Crystal & Space group & Functional & Shear modulus [GPa] & Young's modulus [GPa] \\
\hline
YRe4Si2 & Cmmm & r²SCAN+rVV10 & 109 & 276 \\
ordered CdAs$_{0.5}$P$_{0.5}$ & P2$_1$2$_1$2$_1$ & r²SCAN+rVV10 & 30 & 78 \\
Po1 Te1 & P3$_2$21 & r²SCAN+rVV10 & 17 & 43 \\
Cu1 Li2 S2 Se2 V1 & Pmm2 & r2SCAN meta-GGA & 9 & 23 \\
As2 Ga1 Ge2 Li1 Si5 & P3m1 & r²SCAN+rVV10 & 37 & 94 \\
AlSnGeSb & R3m & r²SCAN+rVV10 & 33 & 83 \\
Cr1 Na1 Ni1 O8 P2 & Cm & r²SCAN+U & 54 & 136 \\
Be1 Se4 Zn3 & R3m & r2SCAN meta-GGA & 33 & 86 \\
Cu2 Rb1 Te4 V1 & Ama2 & r2SCAN meta-GGA & 8 & 21 \\
Pd7 Te3 & C2/m & r2SCAN meta-GGA & 24 & 66 \\
Co1 S2 Zn1 & R3m & r²SCAN+rVV10 & 35 & 91 \\
CsK2P & P-3m1 & r²SCAN+rVV10 & 7 & 19 \\
Be1 La3 S4 Te3 Ti1 & P6$_3$ & r2SCAN meta-GGA & 27 & 70 \\
FePt2SbO8 & Immm & r²SCAN+U & 92 & 243 \\
Cu2 S3 Si1 Te1 Zn1 & Cm & r2SCAN meta-GGA & 34 & 90 \\
Cd2 Mg4 S5 Se1 & P3m1 & r2SCAN meta-GGA & 19 & 50 \\